First-principles data

Formula	Space group	Functional	Result
Ba2FeAuN	No. 123	r²SCAN+rVV10	density of states within about 0.2 eV of the Fermi energy 0.564 states/eV per atom; spin polarisation in the vicinity of the Fermi level -27.38 %; maximum atom-resolved spin moment 2.570 μ_B
Zr2SiPTe2	No. 115	r²SCAN+D3(BJ)	crystallographic density Dx 6.133 g/cc; average nearest-neighbour interatomic distance 2.760 angstrom; unit-cell parameter a 3.663 angstrom; lattice constant c 10.03 angstrom; mean bond length between the Zr site and its 8 nearest neighbours 2.845 angstrom
SnPbGe2	No. 115	DFT-LDA	softest optical mode frequency at q = 0 (negative if unstable) 37.41 cm-1
K2LiYI6	No. 146	DFT (PBEsol)	softest optical mode frequency at q = 0 (negative if unstable) 23.47 cm-1; mean high-frequency relative permittivity 3.895; polarization-averaged long-wavelength refractive index 1.974; birefringence (ne − no) 0.015